formula & theory & ρ [g/cc] & energy relative to competing phases [meV atom⁻¹] & crystal binding energy relative to isolated atoms [eV atom⁻¹] \\
\hline
β-CsBiS$_2$ & r2SCAN & 4.86 & 10 & 3.11 \\